First-principles data

compound	system	functional	remark	29Si isotropic hyperfine interaction at the main spin-bearing atom, charge state 0 [MHz]
N-for-C substitution in the near-interface region of SiO₂ on polar-oriented 4H-SiC	3.9 Å from the SiO₂/4H-SiC(0001) interface (Si face, interface 1), on the SiC side, site bonded to 4 Si	HSE06	one site in one model; a charge may be bound only by the small cell; this method missed its lab check	-87.5
O-vacancy–H complex near the SiO₂/Si₀.₇₅Ge₀.₂₅(001) interface (Si₀.₇₅Ge₀.₂₅ strained to Si)	1.8 Å from interface 1 on the amorphous SiO₂ side	HSE06	one site in one model; its depth differs with its charge; this method missed its lab check	-424.5